## hexagonal FeTaB4 [P6/mmm, #191]
r2SCAN results
colour CIELAB (L*): 77
colour CIELAB (a*): 2
colour CIELAB (b*): -4
colour CIELAB (C*): 4

## triclinic C10H13NO5 [P-1, #2]
HSE06 results
calculated band gap: 3.39 eV